| crystal | symmetry | system | theory | remark | result |
|---|---|---|---|---|---|
| monoclinic hafnium oxide | P2<sub>1</sub>/c, no. 14 | Sn replacing Hf adjacent to a Cu interstitial defect, charge +2, spin 1/2, about C1 symmetry, nucleus: Hf with 7 O at 2.04 to 2.23 Å and 1 Cu at 2.56 Å, 2.56 Å from the atom with the most spin | DD-PBE0 on HSE06 geometries | - | net unpaired spin inside the atomic Voronoi polyhedron -0.005 electrons |
| 4H-silicon carbide | - | Ti replacing Si adjacent to a F interstitial defect, 4H polytype, charge 0, spin 1/2, on the quasi-cubic site of Si, about Cs symmetry, nucleus: Si with 4 C at 1.83 to 1.91 Å, 3.23 Å from the atom with the most spin, mean of 2 alike | r2SCAN on HSE06 geometries | this charge is never the stable one | net unpaired spin inside the atomic Voronoi polyhedron 0.007 electrons |
| zinc-blende InP | F-43m | As on In's site, charge +1, spin 1/2, about Td symmetry, nucleus: In with 4 P at 2.56 Å, 4.97 Å from the atom with the most spin, mean of 12 alike | r2SCAN on HSE06 geometries | - | net unpaired spin inside the atomic Voronoi polyhedron 0.000 electrons |
| MgO (magnesium oxide) | - | F replacing O adjacent to Ti replacing Mg, charge +1, spin 1, about C4v symmetry, nucleus: F with 5 Mg at 2.10 to 2.22 Å and 1 Ti at 2.24 Å, part of the defect, 2.24 Å from the atom with the most spin | PBEsol on HSE06 geometries | - | net unpaired spin inside the atomic Voronoi polyhedron 0.063 electrons |
| rutile (titanium dioxide) | - | Mn replacing Ti, charge 0, spin 3/2, about D2h symmetry, nucleus: Mn with 6 O at 1.90 to 1.93 Å, part of the defect and with the most spin | PBEsol on HSE06 geometries | - | net unpaired spin inside the atomic Voronoi polyhedron 2.653 electrons |
| Si (silicon) | - | substitutional N adjacent to substitutional Se, charge 0, spin 1/2, about C3v symmetry, nucleus: Si with 4 Si at 2.35 to 2.37 Å, 3.75 Å from the atom with the most spin, mean of 6 alike | DFT-HSE06 | the cell is far too small for this state; sensitive to the k-mesh | net unpaired spin inside the atomic Voronoi polyhedron 0.011 electrons; s contribution to the site's PAW-sphere spin magnetisation 0.001 electrons; atomic p spin population ρ<sub>p</sub> (PAW sphere) 0.001 electrons; d-projected spin magnetization within the atom's PAW sphere 0.001 electrons |
| bixbyite indium oxide | Ia-3, no. 206 | N replacing O adjacent to Zn replacing In, charge +1, spin 1/2, on the In site with 6 O at a mean 2.19 Å, about C1 symmetry, nucleus: In with 5 O at 2.12 to 2.24 Å and 1 N at 2.29 Å, 2.29 Å from the atom with the most spin | PBEsol on HSE06 geometries | - | net unpaired spin inside the atomic Voronoi polyhedron 0.000 electrons |
| GaAs (gallium arsenide) | - | antisite As on the Ga sublattice adjacent to Te replacing As, charge 0, spin 1/2, about C3v symmetry, nucleus: Te with 3 Ga at 2.63 Å, part of the defect, 3.43 Å from the atom with the most spin | r2SCAN on HSE06 geometries | - | net unpaired spin inside the atomic Voronoi polyhedron 0.022 electrons |
| zinc-blende GaP | F-43m | Ga on P's site, charge -1, spin 1/2, about Cs symmetry, nucleus: P with 4 Ga at 2.36 to 2.37 Å, 3.9 Å from the atom with the most spin, mean of 2 alike | r2SCAN on HSE06 geometries | - | net unpaired spin inside the atomic Voronoi polyhedron 0.054 electrons |
| α-alumina | - | Hf replacing Al adjacent to Zn replacing Al, charge +1, spin 1/2, about C1 symmetry, nucleus: Hf with 6 O at 1.99 to 2.09 Å, part of the defect, 3.98 Å from the atom with the most spin | r2SCAN on HSE06 geometries | HSE06, which gave the structure, may spread the hole too far | net unpaired spin inside the atomic Voronoi polyhedron -0.002 electrons |
| beta-Si3N4 | P63/m | Ag on Si's site, charge -2, spin 1/2, about Cs symmetry, nucleus: Si with 4 N at 1.67 to 1.74 Å, 3.06 Å from the atom with the most spin | PBEsol on HSE06 geometries | - | net unpaired spin inside the atomic Voronoi polyhedron 0.011 electrons |
| Ge (germanium) | - | substitutional Ga adjacent to substitutional S, at the measured lattice, charge 0, spin 1/2, about C3v symmetry, nucleus: Ge with 3 Ge at 2.45 to 2.46 Å and 1 S at 2.48 Å, with the most spin, mean of 3 alike | DFT-HSE06 | the cell is far too small for this state; sensitive to the k-mesh | net unpaired spin inside the atomic Voronoi polyhedron 0.118 electrons; s contribution to the site's PAW-sphere spin magnetisation 0.015 electrons; atomic p spin population ρ<sub>p</sub> (PAW sphere) 0.052 electrons |